Compound	System	Functional	Remark	+1/-1 CTL relative to the Si0.5Ge0.5 VBM [eV]
regular Si-Si bond + N, near the SiO2/Si0.5Ge0.5(001) interface (Si0.5Ge0.5 strained to Si)	distance from interface 1 into the Si0.5Ge0.5: 1.6 Å	r2SCAN	one site in one model; the defect moves or rebonds away from this site; its rebonding leaves an atom further out short of a bond; the same calculation in HSE06 missed its lab check	0.21